DFT results

HSE06 + one-dimensional multiphonon theory run on α-Ge, (P_Ge–Sb_Ge) defect complex, N↑ − N↓ equivalent to 0 μB at q = +2 and 1 μB at q = +1 (remark: one charge is never the lowest (negative U); the pair isn't bound at some charges; such values missed their lab check badly, and real capture can be far faster) finished: direct multiphonon capture cross-section at 300 K (hole capture at charge +1) = 3.3e-18 cm², direct multiphonon capture cross-section at 150 K (hole capture at charge +1) = 1.2e-18 cm², direct multiphonon capture cross-section at 450 K (hole capture at charge +1) = 4.4e-18 cm², direct multiphonon capture coefficient at 300 K (hole capture at charge +1) = 6.1e-11 cm³/s, activation energy of the capture cross-section near 300 K (hole capture at charge +1) = 0.03 eV
r2SCAN + one-dimensional multiphonon theory with HSE06 coupling run on wurtzite OZn (No. 186), (V_Zn–Hᵢ) defect complex, N↑ − N↓ equivalent to 1 μB at q = 0 and 0 μB at q = -1 (remark: depends on the cell's size; such values missed their lab check badly, and real capture can be far faster) finished: direct multiphonon capture cross-section at 300 K (electron capture at charge 0) = 1e-20 cm²